With r2SCAN+rVV10, we obtain for nickel(II) telluride in R$\bar{3}$m, no. 166 a G-modulus of 22 GPa and a tensile modulus of 57 GPa.
With DFT-r2SCAN, we obtain for MnZr$_2$N$_3$ in C2/m, no. 12 a G-modulus of 129 GPa and a tensile modulus of 325 GPa.
Calculations on Zr$_2$FeGe$_2$ in C2/m, no. 12 with DFT-r2SCAN yield a G-modulus of 80 GPa and a tensile modulus of 200 GPa.
Calculations on 2H-LiNbS$_2$ in P6$_3$/mmc, no. 194 with DFT-r2SCAN yield a G-modulus of 62 GPa and a tensile modulus of 149 GPa.
Calculations on Cu$_2$ZrSe$_3$ in C2/m, no. 12 with DFT-r2SCAN yield a G-modulus of 24 GPa and a tensile modulus of 63 GPa.
With r2SCAN+rVV10, we obtain for TmNiSn in Pnma, no. 62 a G-modulus of 49 GPa and a tensile modulus of 128 GPa.
Calculations on LaZn$_3$Ge in Cmcm, no. 63 with DFT-PBEsol yield a G-modulus of 43 GPa and a tensile modulus of 111 GPa.
Calculations on Rb$_7$Na$_4$Ce$_4$CuF$_{24}$ in P1, no. 1 with r2SCAN+U yield a G-modulus of 13 GPa and a tensile modulus of 34 GPa.
With DFT-r2SCAN, we obtain for chalcopyrite BeSnAs2 in I-42d a G-modulus of 47 GPa and a tensile modulus of 114 GPa.
Calculations on AcNb$_4$O$_6$ in P4/mmm, no. 123 with DFT-r2SCAN yield a G-modulus of 121 GPa and a tensile modulus of 307 GPa.
Calculations on Ca4Cu3Al in Cm with DFT-r2SCAN yield a G-modulus of 16 GPa and a tensile modulus of 41 GPa.
With r2SCAN+rVV10, we obtain for BiThTe in P4/nmm a G-modulus of 32 GPa and a tensile modulus of 83 GPa.